Calculated properties

DFT-HSE06 gives TiS (P-6m2) a DOS within ~0.4 eV of E$_F$ of 0.133 states/eV per atom.

optB88-vdW predicts that Pd substituting for Cu (site 1 of 3) in trigonal AgCu$_3$Al$_6$ (P3m1) (1 in 12) has a DOS within ~0.4 eV of E$_F$ of 0.281 states/eV per atom.

r2SCAN-L predicts that a neutral Pt monovacancy (site 1 of 5) in tetragonal Mg$_3$Pt$_{12}$Ag (P4/mmm) (32-atom cell) has a DOS within ~0.4 eV of E$_F$ of 0.775 states/eV per atom.

DFT-PBEsol predicts that a neutral S-on-Mn antisite (6-fold site) in Y3Mn3S8 (R-3m) (28-atom cell) (remark: not the ground state) has a DOS within ~0.4 eV of E$_F$ of 0.224 states/eV per atom, a spin polarisation of the electronic states near the Fermi level of -16.78 %, a net μ$_{spin}$ per cell of 24.29 Bohr magnetons and a maximum spin magnetic moment on a single atom of 4.122 Bohr magnetons.